compound, space group, theory, result
C12H10Cl2N2Zn, "P-1, triclinic", r2SCAN+rVV10, electron effective mass me* (12° off the b-axis) 3.0 mₑ; electron effective mass me* at 10° from a 5.5 mₑ; electron m* at 10° relative to the a–b plane normal 13 mₑ
C16H8F4I2N2O2, P-1, r2SCAN+rVV10, electron effective mass along a direction 20° from [110] 0.82 mₑ; electron effective mass along a direction 15° from [1−10] 2.8 mₑ
NaCeCu2F8, I422, r2SCAN+U, ab-plane effective electron mass 14 mₑ; effective mass of electrons along the crystallographic c axis 3.8 mₑ
CrLa4OSe6, "Pmn21, orthorhombic", DFT (r2SCAN), effective mass of electrons along the crystallographic c axis 2.5 mₑ; effective mass of electrons along the crystallographic a axis 12 mₑ; me*[010] 38 mₑ
CuPO3, Pbcm, r2SCAN+rVV10, me*[010] 0.77 mₑ; effective mass of electrons along the crystallographic c axis 0.77 mₑ; effective mass of electrons along the crystallographic a axis 0.94 mₑ
K2Zn3SnP4, Cm, DFT (r2SCAN), me*[010] 0.11 mₑ; effective electron mass at 2° to the c direction 0.14 mₑ; electron effective mass m* along a direction tilted 2° from the reciprocal axis a* 2.1 mₑ
C6H6ClN, "P21/c, monoclinic", r2SCAN+rVV10, me*[010] 5.2 mₑ; electron effective mass along a direction 17° from [101] 5.6 mₑ; electron effective mass along [10−1] 29 mₑ
LiCsSO4, "Pnma, orthorhombic", DFT (r2SCAN), effective mass of electrons along the crystallographic a axis 0.43 mₑ; me*[010] 0.58 mₑ; effective mass of electrons along the crystallographic c axis 0.60 mₑ
GaCuF6, "R-3, rhombohedral", DFT (r2SCAN), ab-plane effective electron mass 15 mₑ
TmAgRbCl5, "C2/c, monoclinic", r2SCAN+rVV10, electron effective mass along a direction 4° from [101] 0.42 mₑ; me*[010] 0.50 mₑ; electron effective mass along a direction 13° from [10−1] 0.84 mₑ
V3Mg2O8, "P63mc, hexagonal", r2SCAN+U, ab-plane effective electron mass 2.8 mₑ
K2N2SO5, "Pnma, orthorhombic", DFT (r2SCAN), effective mass of electrons along the crystallographic a axis 5.7 mₑ; effective mass of electrons along the crystallographic c axis 6.2 mₑ; me*[010] 38 mₑ